First-principles data

[r2SCAN] amorphous InGaZnO4 quenched at 270 K/ps, Zn atom (bonded to 4 O; 3.74 Å from the defect) at an O vacancy (charge +2; the missing O was bonded to 1 In and 2 Zn; nearest metals Zn at 1.9 Å, Zn at 2.3 Å, In at 2.4 Å, Zn at 3.3 Å and In at 3.3 Å) (remark: such values missed their lab check; a learned potential made the glass): C_Q (e²qQ/h) of ⁶⁷Zn = -21.2 MHz, quadrupole asymmetry parameter η = 0.56